DFT results

When AgInGa4Te3SSe4 (Cm, No. 8) is calculated with r²SCAN+D4, the energy of mixing from AgInGa4S4Se4 and AgInGa4Te4Se4 in the P-42m structure is 4.074 meV/atom.